First-principles data

At the r²SCAN level, a Ca-on-Si substitution (Ca_Si) in disilicon dinitride oxide in Cmc2₁ (remark: this charge state isn't settled) shows a QTAIM charge of the Ca atom with the defect in the +4 charge state of 1.59 e, a QTAIM charge of the Ca atom with the defect in the +2 charge state of 1.56 e and a QTAIM charge of the Ca atom with the defect in the -2 charge state of 1.50 e. At the r²SCAN level, Ca on Zr's site in monoclinic ZrO2 in P21/c (remark: this charge state isn't settled) shows a QTAIM charge of the Ca atom with the defect in the +1 charge state of 1.56 e. At the r²SCAN level, a Ca-on-Mg substitution (Ca_Mg) in rock-salt magnesia shows a QTAIM charge of the Ca atom with the defect in the 0 charge state of 1.47 e. At the r²SCAN level, a Ca-on-In substitution (Ca_In) in ordered In₀.₁₂₅Al₀.₈₇₅N in Cm (an ordered alloy) shows a QTAIM charge of the Ca atom with the defect in the -1 charge state of 1.40 e.